Crystal & Symmetry & System & Theory & Remark & Defect formation enthalpy ΔH$_f$ [eV] \\
\hline
Al$_2$AsP & P3m1, No. 156 & $\mathrm{Al_{P}}^{0}$ (site 1 of 2), 32-atom cell, from the pure elements & GGA-PBEsol & doubtful: it includes the strain energy of another functional's geometry & 4.26 \\
TiTaN$_2$ & P-3m1, No. 164 & $\mathrm{Ti_{Ta}}^{0}$, 36-atom cell, from the pure elements & r2SCAN+SOC & doubtful: it includes the strain energy of another functional's geometry & -1.20 \\
WMoAl$_{10}$ & P312, No. 149 & $\mathrm{W_{Al}}^{0}$ (site 3 of 5), 36-atom cell, from the pure elements & PET-OMAD-S (machine-learned potential) & - & 1.04 \\
AuAg & P-6m2, No. 187 & $\mathrm{Au_{i}}^{0}$, 36-atom cell, Ag-rich & GGA-PBE & doubtful & 3.37 \\
rock-salt NaCl & Fm-3m, No. 225 & $\mathrm{V_{Cl}}^{0}$, 32-atom cell, Na-rich & GGA-PBE & - & 0.92 \\
half-Heusler MgCuBi & F-43m & neutral Mg vacancy, 24-atom cell, from the pure elements & GGA-PBEsol & - & 0.84 \\
BaPdF4 & I4/mcm & neutral Pd vacancy, 24-atom cell, from the pure elements & PW91 & - & 2.42 \\
BaTiO$_3$ & Pm, No. 6 & $\mathrm{Ti_{Ba}}^{0}$, 30-atom cell, from the pure elements & MACE-MPA-0 (machine-learned potential) & - & 2.03 \\
HfTaN$_2$ & P-6m2, No. 187 & $\mathrm{V_{Hf}}^{0}$, 36-atom cell, from the pure elements & PET-MAD-S 1.6 (machine-learned potential) & - & 1.81 \\
TiSiC$_2$ & R3m, No. 160 & $\mathrm{C_{i}}^{0}$, 28-atom cell, from the pure elements & GGA-PBEsol & - & 1.51 \\
CdZnSSe & P3m1, No. 156 & $\mathrm{V_{Zn}}^{0}$, under -1.5% of biaxial strain in the (0001) plane (on the ordered crystal's own axes), 36-atom cell, from the pure elements & DFT-LDA & - & 2.67 \\
HfZr$_2$Ti$_2$N$_5$ & Cm, No. 8 & $\mathrm{V_{Zr}}^{0}$ (site 2 of 2), 30-atom cell, from the pure elements & PET-MAD-S 1.6 (machine-learned potential) & - & 2.67 \\
Sc$_2$SeTe$_2$ & P-6m2, No. 187 & $\mathrm{V_{Sc}}^{0}$ (3-fold site), 35-atom cell, from the pure elements & GGA-PBE & - & 2.58 \\
GaBP2 & R3m & neutral P-on-B antisite, 28-atom cell, from the pure elements & GGA-PBEsol & - & 1.28 \\
GeSi$_4$C$_5$ & R3m, No. 160 & $\mathrm{Si_{C}}^{0}$ (site 3 of 5), 40-atom cell, from the pure elements & PET-OMAD-S+D3(BJ) (machine-learned potential) & - & 3.76 \\
layered LiNbO$_2$ & - & $\mathrm{V_{Nb}}^{0}$, 32-atom cell, from the pure elements & GGA-PBEsol & - & 3.92 \\
SiO$_2$ & P1, No. 1 & $\mathrm{H_{i}}^{0}$, 24-atom cell, Si-rich & PBE+D3(BJ) & doubtful: it includes the strain energy of another functional's geometry & 2.17 \\
CaGa$_2$GeTe & P6$_3$mc, No. 186 & $\mathrm{Ge_{Ga}}^{0}$ (next to 1 Ga and 3 Te), 30-atom cell, from the pure elements & GGA-PBE & - & 1.07 \\
SnSi7C8 & Cm & neutral C vacancy (site 5 of 8), 32-atom cell, from the pure elements & SevenNet-0 (machine-learned potential) & - & 2.61 \\
ScRu & R-3m & neutral Ru-on-Sc antisite, under +2% of biaxial strain in the (111) plane, 32-atom cell, Sc-rich & DFT-LDA & doubtful: it includes the strain energy of another functional's geometry & 2.75 \\
Ba$_2$LaSbO$_6$ & R-3, No. 148 & $\mathrm{Sb_{La}}^{0}$, 40-atom cell, from the pure elements & PET-OMat-S (machine-learned potential) & - & 5.99 \\
2H-SiC & P63mc & neutral C-on-Si antisite, 36-atom cell, C-rich & GGA-PBEsol & - & 3.05 \\
Bi$_2$Sb$_2$STe$_5$ & P1, No. 1 & $\mathrm{V_{Te}}^{0}$ (site 1 of 5), 30-atom cell, from the pure elements & GGA-PBE & doubtful: it includes the strain energy of another functional's geometry & 0.95 \\
Ti$_2$Pt$_2$GeSi & R3m, No. 160 & $\mathrm{V_{Ge}}^{0}$, 24-atom cell, from the pure elements & PET-MAD-S 1.6+D3(BJ) (machine-learned potential) & - & 3.61 \\